## alpha-LaB₃O₆(10-1)
DFT (r2SCAN) results
ionization potential (IP): 6.5 eV

## trigonal Cs₃P₂I₉(0001) (space group P-3m1)
r2SCAN+rVV10 results
ionization potential (IP): 5.5 eV

## tetragonal CuCr₂O₄(110) (space group I4₁/amd)
r2SCAN+rVV10 results
ionization potential (IP): 5.0 eV

## monoclinic K₃As₂Te₄(011) (space group P2₁/c)
DFT (r2SCAN) results
ionization potential (IP): 3.9 eV

## double perovskite Cs₂NaInF₆(100)
DFT (r2SCAN) results
ionization potential (IP): 6.9 eV

## rhombohedral K₅CuSb₂(0001) (space group R-3m)
DFT (r2SCAN) results
ionization potential (IP): 1.9 eV

## monoclinic Ag₂HgSiSeS₃(010) (space group Pc)
r2SCAN+rVV10 results
ionization potential (IP): 5.8 eV

## monoclinic InAsTe₃(001) (space group P2₁/m)
DFT (r2SCAN) results
ionization potential (IP): 5.3 eV

## monoclinic CsKSnS₃(010) (space group C2/m)
DFT (r2SCAN) results
ionization potential (IP): 5.5 eV

## monoclinic Rb₃BAs₂(11-1) (space group C2/c)
DFT (r2SCAN) results
ionization potential (IP): 3.0 eV

## rhombohedral RbBiS₂(10-14) (space group R-3m)
r2SCAN+rVV10 results
ionization potential (IP): 4.6 eV

## monoclinic ThTa₂O₇(20-1) (space group C2/m)
DFT (r2SCAN) results
ionization potential (IP): 7.4 eV

## orthorhombic AgZn₂BO₄(010) (space group Pmn2₁)
DFT (r2SCAN) results
ionization potential (IP): 5.6 eV

## Ba3Sb4 (space group Fdd2), (010) surface
r2SCAN+rVV10 results
ionization potential (IP): 3.5 eV

## orthorhombic NaCaLuF₆(110) (space group Imm2)
DFT (r2SCAN) results
ionization potential (IP): 8.3 eV

## tetragonal Mg₂CdZnS₄(102) (space group I-42m)
r2SCAN+rVV10 results
ionization potential (IP): 6.5 eV